Calculated properties

Meep, on r2SCAN run on Ni2ZnAl in Fm-3m finished: extinction ratio of the wire grid at 365 nm = 17.8 dB, 365 nm transmittance as a wire-grid polarizer = 69 %
Meep, on r2SCAN+U run on O3TiZr2 in P-62m finished: extinction ratio of the wire grid at 365 nm = 24.6 dB, 365 nm transmittance as a wire-grid polarizer = 66 %
Meep, on r2SCAN with the gap of HSE06 run on Bi2S2Te in Pnma finished: extinction ratio of the wire grid at 365 nm = 55.2 dB, 365 nm transmittance as a wire-grid polarizer = 59 %
Meep, on r2SCAN+rVV10 run on Ta2W3Ge2Si8 in I4/mmm finished: extinction ratio of the wire grid at 365 nm = 58.5 dB, 365 nm transmittance as a wire-grid polarizer = 58 %
an index that was given by hand run on Ir2Sb2ScV in I-42d, gap: HSE06, wavelength: 365, period: 100, width: 30, height: 150 (remark: with an index that was given by hand) finished: extinction ratio of the wire grid at 365 nm = 59.7 dB, 365 nm transmittance as a wire-grid polarizer = 59 %, thin-film refractive index (n) at λ = 365 nm = 3.93, optical constant k of the film at 365 nm = 2.43
Meep, on r2SCAN+rVV10 with the gap of HSE06 run on Fe2RuTe3Se3 in Pmn21, gap: HSE06, wavelength: 365, period: 100, width: 27, height: 150 finished: extinction ratio of the wire grid at 365 nm = 54.3 dB, 365 nm transmittance as a wire-grid polarizer = 65 %
Meep, on r2SCAN run on AlGeY in Cmcm finished: extinction ratio of the wire grid at 365 nm = 35.9 dB, 365 nm transmittance as a wire-grid polarizer = 66 %
Meep, on r2SCAN run on AlIr2Ti in I4/mmm finished: extinction ratio of the wire grid at 365 nm = 52.8 dB, 365 nm transmittance as a wire-grid polarizer = 57 %
Meep, on r2SCAN with the gap of HSE06 run on As4CaIn4Sr in P-3m1 finished: extinction ratio of the wire grid at 365 nm = 54.5 dB, 365 nm transmittance as a wire-grid polarizer = 56 %
Meep, on r2SCAN run on Bi2Li2Zr in P-3m1 finished: extinction ratio of the wire grid at 365 nm = 29.1 dB, 365 nm transmittance as a wire-grid polarizer = 65 %
Meep, on r2SCAN with the gap of HSE06 run on Ge3MgPt3V2 in Imm2, gap: HSE06, wavelength: 365, period: 100, width: 30, height: 150 finished: extinction ratio of the wire grid at 365 nm = 45.9 dB, 365 nm transmittance as a wire-grid polarizer = 61 %
Meep, on r2SCAN run on As3Sc4Se in Pm-3m finished: extinction ratio of the wire grid at 365 nm = 27.5 dB, 365 nm transmittance as a wire-grid polarizer = 66 %
Meep, on r2SCAN run on HfMgPt2Sb2 in I-42d finished: extinction ratio of the wire grid at 365 nm = 40.3 dB, 365 nm transmittance as a wire-grid polarizer = 62 %
Meep, on r2SCAN run on ErNbRu2 in Fm-3m finished: extinction ratio of the wire grid at 365 nm = 45.4 dB, 365 nm transmittance as a wire-grid polarizer = 61 %
Meep, on r2SCAN with the gap of HSE06 run on In5Lu5Se2Te8 in R-3m finished: extinction ratio of the wire grid at 365 nm = 66.4 dB
Meep, on r2SCAN run on OTa3W in P4/mmm finished: extinction ratio of the wire grid at 365 nm = 34.1 dB, 365 nm transmittance as a wire-grid polarizer = 66 %
Meep, on r2SCAN run on Al5CuRe8 in P4/mmm finished: extinction ratio of the wire grid at 365 nm = 47.7 dB, 365 nm transmittance as a wire-grid polarizer = 59 %
Meep, on r2SCAN run on MoNbSi4 in P4/mmm finished: extinction ratio of the wire grid at 365 nm = 57.2 dB, 365 nm transmittance as a wire-grid polarizer = 57 %
Meep, on r2SCAN run on Al4CuGaW2 in Pmm2 finished: extinction ratio of the wire grid at 365 nm = 54.4 dB, 365 nm transmittance as a wire-grid polarizer = 58 %
Meep, on r2SCAN run on Si10Ta2W3 in I4/mmm, gap: HSE06, wavelength: 365, period: 100, width: 28, height: 150 finished: extinction ratio of the wire grid at 365 nm = 66.1 dB, 365 nm transmittance as a wire-grid polarizer = 62 %
Meep, on r2SCAN run on IrOs3Ta2Zn2 in Pn-3m finished: extinction ratio of the wire grid at 365 nm = 48.4 dB, 365 nm transmittance as a wire-grid polarizer = 58 %
Meep, on r2SCAN run on HfSbTe in P4/nmm finished: extinction ratio of the wire grid at 365 nm = 47.0 dB, 365 nm transmittance as a wire-grid polarizer = 61 %
Meep, on r2SCAN run on P4VW in Cm finished: extinction ratio of the wire grid at 365 nm = 48.9 dB, 365 nm transmittance as a wire-grid polarizer = 56 %
Meep, on r2SCAN run on MoNRe2 in P-6m2 finished: extinction ratio of the wire grid at 365 nm = 50.9 dB, 365 nm transmittance as a wire-grid polarizer = 57 %